crystal  symmetry  system  theory  result
tetragonal NbFeSr$_{2}$O$_{6}$  P4/mmm  +1.5% biaxial strain in the (110) plane  DFT-r2SCAN  unit cell dimension a 3.974 Å; lattice parameter c 8.178 Å; density 5.401 g/cm3; mean NN distance 2.119 Å; minimum first-shell distance around Nb 1.966 Å; distance from Nb to its farthest first-shell neighbor 1.987 Å
orthorhombic GaRe$_{3}$  Cmcm  -  DFT-r2SCAN  electronic DOS in a window of about ±0.2 eV centered on the Fermi energy 0.528 states/eV per atom
monoclinic Sn$_{3}$GeSi$_{2}$N$_{8}$  Pm  -1.6% biaxial strain in the (010) plane  PBE+D3(BJ)  volume 13.6 Å^3/atom
Ti2CrN3  Immm  +1.5% shear strain between [100] and [010]  DFT-PBE  electronic DOS in a window of about ±0.2 eV centered on the Fermi energy 0.374 states/eV per atom; spin polarization near the Fermi level -19.29 %; maximum local spin moment 2.190 μB; total energy per atom referenced to zero strain 0.964 meV atom⁻¹; shear component of the stress tensor 2.194 GPa
Bi$_{2}$Te$_{2}$Se  -  2D slab  PBE0@PBE  theoretical lowest direct bandgap 2.258 eV
GeBi$_{2}$Te$_{4}$  -  2D slab, +3% biaxial strain in its plane  PET-OMAD-S (machine-learned potential)  total energy per atom referenced to zero strain 8.942 meV atom⁻¹; average in-plane stress σ$_{2D}$ (+ tensile, − compressive) 2.004 N/m
PbZnS2  R3m  -  DFT-PBE  theoretical band gap 0.90 eV
tetragonal ordered Sc$_{0.5}$In$_{0.5}$N  P4/mmm  -  DFT-PBE  theoretical lowest direct bandgap 0.653 eV
Sc2GaAlO6  P-6m2  -1% biaxial strain in the (0001) plane  DFT (LDA)  unit cell dimension a 3.197 Å; lattice parameter c 11.62 Å; density 4.560 g/cm3; mean NN distance 1.920 Å; minimum first-shell distance around Al 1.846 Å; distance from Al to its farthest first-shell neighbor 1.852 Å
hexagonal PbInSi  P6$_{3}$/mmc  at 1 GPa  DFT (LDA)  volume 22.7 Å^3/atom
rhombohedral TaTiC$_{2}$  R3m  -1% biaxial strain in the (0001) plane  DFT-PBE  volume 13.5 Å^3/atom
BaSrTi2O6  I4mm  -  MACE-MPA-0 (machine-learned potential)  volume 12.9 Å^3/atom